- SnSi2O6 (space group C222): GGA-PBEsol volume 16 Å³ per atom
- InC (space group Fm-3m): GGA-PBEsol volume 14 Å³ per atom